First-principles data

compound & symmetry & functional & result \\
\hline
Rb3LiCo2Br8 & P-3m1 & r²SCAN+U+rVV10 & valence-band separation E$_{v1}$ − E$_{v2}$ within the VBM spin channel 0.00 eV \\
BiNiIO$_6$ & P$\bar{3}$1c, No. 163 & r²SCAN & valence-band separation E$_{v1}$ − E$_{v2}$ within the VBM spin channel 0.13 eV \\
Ca2TiVO6 & P21/m & r²SCAN+U & valence-band separation E$_{v1}$ − E$_{v2}$ within the VBM spin channel 1.50 eV \\
Cs$_3$KMn$_2$Cl$_8$ & P$\bar{3}$m1, No. 164 & r²SCAN+U+rVV10 & valence-band separation E$_{v1}$ − E$_{v2}$ within the VBM spin channel 0.00 eV \\
K4AgZn3F12 & Im-3m & r²SCAN & valence-band separation E$_{v1}$ − E$_{v2}$ within the VBM spin channel 0.25 eV \\
Ba$_2$AlCrTe$_5$ & Cmc2$_1$, No. 36 & r²SCAN+rVV10 & valence-band separation E$_{v1}$ − E$_{v2}$ within the VBM spin channel 0.00 eV \\
Fe9Ga7O24 & P1 & r²SCAN+U & valence-band separation E$_{v1}$ − E$_{v2}$ within the VBM spin channel 0.03 eV \\
Tl$_2$CdNiF$_6$ & Fm$\bar{3}$m, No. 225 & r²SCAN+U & valence-band separation E$_{v1}$ − E$_{v2}$ within the VBM spin channel 0.00 eV \\
Cu$_2$VO$_5$ & Pnnm, No. 58 & r²SCAN & valence-band separation E$_{v1}$ − E$_{v2}$ within the VBM spin channel 0.00 eV \\
SrZnCo(PO$_4$)$_2$ & P$\bar{1}$, No. 2 & r²SCAN+U & valence-band separation E$_{v1}$ − E$_{v2}$ within the VBM spin channel 0.07 eV \\
K$_3$Pu$_3$TeS$_8$ & R$\bar{3}$m, No. 166 & r²SCAN+rVV10 & valence-band separation E$_{v1}$ − E$_{v2}$ within the VBM spin channel 0.00 eV; energy separation between the spin-up and spin-down valence-band maxima 1.28 eV \\
Fe$_2$AuBr$_8$ & C2/m, No. 12 & r²SCAN+U+rVV10 & valence-band separation E$_{v1}$ − E$_{v2}$ within the VBM spin channel 0.03 eV \\
K$_2$PdF$_5$ & P4/mmm, No. 123 & r²SCAN & valence-band separation E$_{v1}$ − E$_{v2}$ within the VBM spin channel 1.21 eV \\
NiU$_3$O$_{10}$ & P$\bar{1}$, No. 2 & r²SCAN+U & valence-band separation E$_{v1}$ − E$_{v2}$ within the VBM spin channel 0.00 eV \\
Cs$_2$FeAlSe$_4$ & C2, No. 5 & r²SCAN+rVV10 & valence-band separation E$_{v1}$ − E$_{v2}$ within the VBM spin channel 0.03 eV \\
GdAuO$_3$ & Pbcm, No. 57 & r²SCAN & valence-band separation E$_{v1}$ − E$_{v2}$ within the VBM spin channel 0.00 eV \\
LiAmTi$_2$O$_6$ & Pmc2$_1$, No. 26 & r²SCAN & valence-band separation E$_{v1}$ − E$_{v2}$ within the VBM spin channel 0.03 eV \\
CsRu(AsO$_4$)$_2$ & P$\bar{3}$, No. 147 & r²SCAN & valence-band separation E$_{v1}$ − E$_{v2}$ within the VBM spin channel 0.22 eV \\
CsCoPdF$_6$ & Imma, No. 74 & r²SCAN+U & valence-band separation E$_{v1}$ − E$_{v2}$ within the VBM spin channel 0.17 eV \\
Rb$_3$CaMn$_2$Cl$_9$ & P$\bar{3}$m1, No. 164 & r²SCAN+U+rVV10 & valence-band separation E$_{v1}$ − E$_{v2}$ within the VBM spin channel 0.00 eV \\
In$_2$CrSnCl$_6$ & P$\bar{1}$, No. 2 & r²SCAN+U+rVV10 & valence-band separation E$_{v1}$ − E$_{v2}$ within the VBM spin channel 0.98 eV \\
NaTl2US4 & P2/m & r²SCAN+rVV10 & valence-band separation E$_{v1}$ − E$_{v2}$ within the VBM spin channel 0.13 eV \\
Rb$_4$BiPu$_3$Se$_8$ & R$\bar{3}$m, No. 166 & r²SCAN+rVV10 & valence-band separation E$_{v1}$ − E$_{v2}$ within the VBM spin channel 0.00 eV; energy separation between the spin-up and spin-down valence-band maxima 1.12 eV \\
C$_{22}$H$_{30}$CoN$_{12}$O$_8$ & P$\bar{1}$, No. 2 & r²SCAN+rVV10 & valence-band separation E$_{v1}$ − E$_{v2}$ within the VBM spin channel 0.11 eV; energy separation between the spin-up and spin-down valence-band maxima 0.54 eV \\
RbLiWBr6 & C2/c & r²SCAN+U+rVV10 & valence-band separation E$_{v1}$ − E$_{v2}$ within the VBM spin channel 0.02 eV \\
BaNiIrO$_6$ & P312, No. 149 & r²SCAN+U & valence-band separation E$_{v1}$ − E$_{v2}$ within the VBM spin channel 0.00 eV \\
RbLiU$_2$S$_5$ & I4/mcm, No. 140 & r²SCAN & valence-band separation E$_{v1}$ − E$_{v2}$ within the VBM spin channel 0.08 eV \\
Rb$_2$TcBr$_6$ & Fm$\bar{3}$m, No. 225 & r²SCAN+rVV10 & valence-band separation E$_{v1}$ − E$_{v2}$ within the VBM spin channel 0.01 eV \\
Na$_2$WCl$_6$ & P2$_1$/c, No. 14 & r²SCAN+U+rVV10 & valence-band separation E$_{v1}$ − E$_{v2}$ within the VBM spin channel 0.00 eV \\
BaMgF$_6$ & C2/m, No. 12 & r²SCAN & valence-band separation E$_{v1}$ − E$_{v2}$ within the VBM spin channel 0.02 eV; energy separation between the spin-up and spin-down valence-band maxima 0.03 eV \\
Ba$_2$GaTiSe$_5$ & Cmc2$_1$, No. 36 & r²SCAN+rVV10 & valence-band separation E$_{v1}$ − E$_{v2}$ within the VBM spin channel 1.07 eV \\
MgV$_2$O$_4$ & Pbcm, No. 57 & r²SCAN+U & valence-band separation E$_{v1}$ − E$_{v2}$ within the VBM spin channel 0.00 eV \\